| Formula | Space group | System | Functional | Remark | Result |
|---|---|---|---|---|---|
| Cs₂LiTlCl₆ | Fm3̄m | neutral vacant Cl site, 30-atom cell | r²SCAN | - | average nearest-neighbor outward relaxation at the defect site 0.125 Å; maximum displacement of a host atom from its unrelaxed position 0.302 Å |
| Sr₂AgGa₄Ge₃ | C222 | substitutional Si impurity at the Ge site (4-fold site), 1 in 9 | MACE-MPA-0 (machine-learned potential) | doubtful | energy of substitution 0.31 eV |
| L12 TiPd3 | Pm-3m | Nb substituting for Ti, 1 in 8 | WC | doubtful | density of states within about 0.4 eV of the Fermi energy 1.083 states/eV per atom |
| Zr₄InGe | P4/mcc | - | r²SCAN | - | density of states within about 0.4 eV of the Fermi energy 0.800 states/eV per atom |
| Y₆C₂NTe₃ | C2/m | (010) surface plane, 5.6 Å film | r2SCAN+SOC | - | density of states within about 0.2 eV of the Fermi energy 0.515 states/eV per atom |
| BaSn₂F₅I | Pmma | substitutional S impurity at the F site (site 3 of 3), 1 in 20 | GGA-PBEsol | - | unit-cell parameter a 9.593 Å; unit-cell parameter b 4.289 Å; cell length c 9.026 Å; ⟨d_NN⟩ at the dopant site 2.486 Å; lattice volume change on a per-atom basis 4.806 % |
| Co₂AgSn₄ | R3̄m | - | PET-OMat-S (machine-learned potential) | - | lowest Γ-point phonon frequency excluding acoustic modes (imaginary reported as negative) 65.27 cm^-1 |
| CrPt₆Ni | P4/mmm | neutral vacant Pt site (next to 4 Ni and 8 Pt), 32-atom cell, from the pure elements | r²SCAN | doubtful: the cells may be in different spin or electronic states, so their differences needn't come from the stated change | formation energy E_f 1.57 eV |
| In6Ga2Se7S | P3m1 | - | HSE06+D3(BJ) | - | theoretical widest gap in the density of states around E_F 1.150 eV; theoretical occupied-unoccupied gap 1.150 eV |
| Ag₂CuSnSe₄ | I4̄ | neutral vacant Sn site, 32-atom cell | GGA-PBEsol | - | density of states within about 0.4 eV of the Fermi energy 0.633 states/eV per atom |
| Fe₃Pt₄Cu | P4/mmm | substitutional Cr impurity at the Fe site (site 1 of 2), 16.7% Cr | r²SCAN | - | density of states within about 0.4 eV of the Fermi energy 0.648 states/eV per atom; spin polarization around the Fermi energy -21.69 %; net magnetic moment of the simulation cell (spin only) 21.7 μB; maximum atom-resolved spin moment 3.394 μB |
| V₂FePt₆ | P6̄2m | neutral Pt-on-vanadium antisite, 27-atom cell, from the pure elements | GGA-PBEsol | not the ground state | formation energy E_f 1.21 eV |
| CaOCl | C2/m | sheet, 3 layers | rVV10 | doubtful | average electron effective mass 0.87 m_0 |
| MgCuHfO4 | Imma | - | PBEsol+DMFT | - | max. long-lived d moment (PM state) 0.957 μB; largest instantaneous d-shell magnetic moment 0.985 μB |
| ScAl5N6 | P31m | (10-10) surface, 14.3 Å film | r²SCAN | - | electron affinity χ 2.54 eV |
| PtAuGa2 | Pmc21 | (110) surface, 9.3 Å film | GGA-PBEsol | - | density of states within about 0.2 eV of the Fermi energy 0.343 states/eV per atom |
| CdFe₂O₄ | I4₁/amd | neutral interstitial O, 28-atom cell | PBEsol+DMFT | - | max. long-lived d moment (PM state) 4.738 μB; largest instantaneous d-shell magnetic moment 4.762 μB |
| ordered CsI₁.₅Br₀.₅ | Cm | - | WC | doubtful: it includes the strain energy of another functional's geometry | mixing energy relative to CsBr₂ and CsI₂ in the C2/m structure -20.30 meV per atom |
| Co₂Hf₃Ge₄ | C2/m | - | PET-OMat-S (machine-learned potential) | - | Hill shear modulus 56.89 GPa; modulus of elasticity (Hill average) 150.5 GPa; Poisson's ratio (Voigt–Reuss–Hill average) 0.323; polycrystalline P-wave velocity 4.506 km/s; aggregate shear-wave velocity V_S 2.304 km/s; elastic-constant Debye temperature T_D 303.4 K |
| Mg₁₅CuSi₈ | Cm | - | mBEEF | - | density of states within about 0.4 eV of the Fermi energy 0.214 states/eV per atom |
| V3Ir | Fm-3m | (110) surface, 8.4 Å film | r2SCAN+rVV10 | - | density of states within about 0.2 eV of the Fermi energy 0.844 states/eV per atom |
| Co₂Pt₃ | I4/mmm | - | r²SCAN | - | density of states within about 0.4 eV of the Fermi energy 0.787 states/eV per atom; spin polarization around the Fermi energy -57.63 %; maximum atom-resolved spin moment 2.176 μB |
| VMn₂Ga | Fm3̄m | (110) surface plane, 6.1 Å film | PBEsol+DMFT | - | max. long-lived d moment (PM state) 3.343 μB; largest instantaneous d-shell magnetic moment 3.542 μB |
| WCoGe | P6̄2m | (101̄0) surface plane, 5.2 Å film | HSE12s | doubtful | workfunction 4.51 eV |